First-principles data

CCSD(T) with measured sublimation enthalpies run on reaction MoOCl4(g) + 2 chd(g) → Mo(s) + 2 C6H6(g) + 1/2 O2(g) + 4 HCl(g), chd: 1,3-cyclohexadiene finished: reaction enthalpy at 298 K = 1.21 eV
ωB97M-V with measured sublimation enthalpies run on the reaction RuO4(g) + 4 CH3CH2OH(g) → Ru(s) + 4 CH3CHO(g) + 4 H2O(g) (remark: this method missed its lab check) finished: reaction enthalpy at 298 K = -6.72 eV